First-principles data

Within r2SCAN, Co2IO6 (space group P-31c, #163) is found to have a magnetic moment of 0.0 μ_B/atom.
Within PBE, barium nickel vanadate (space group R-3, #148) is found to have a magnetic moment of 0.0 μ_B/atom.
Within r2SCAN, Ti2VB6 (space group R-3m, #166) is found to have a magnetic moment of 0.0 μ_B/atom.
Within r²SCAN+U, NaTlFe2O6 (space group R3, #146) is found to have a magnetic moment of 0.8 μ_B/atom.